With ωB97X-V, we obtain for an intermediate in the gas-phase ligand-exchange reaction MoBr₄ + BH₃ → MoHBr₃ + BH₂Br (multiplicity = 3, bonds present: both old and new) a Mo-B distance (additional bond between the two reactants) of 2.24 Å, a Mo-B Mayer bond order (additional bond between the two reactants) of 0.48, a Mo-H distance (additional bond between the two reactants) of 1.94 Å, a Mo-H Mayer bond order (additional bond between the two reactants) of 0.28, a total Hirshfeld charge on the first reactant's atoms of 0.08 e and a net spin population on the first reactant's atoms of 1.97.